Compound, Space group, Case, Theory, ΔE relative to the Cm ordered structure (30% unlike pairs) [meV per atom]
Al₂As₆BGaIn₂, #1, "P1 ordering, 60% unlike pairs", GGA-PBEsol, -0.184